Calculated properties

GeSc2Se2Te2 (space group R3m, #160) by r²SCAN => density of states N(E) averaged over approximately E_F ± 0.4 eV 0.197 states/eV per atom
Zr2CN (space group R-3m), B substituting for C, 1 in 8 by r2SCAN+SOC => density of states N(E) averaged over approximately E_F ± 0.4 eV 0.254 states/eV per atom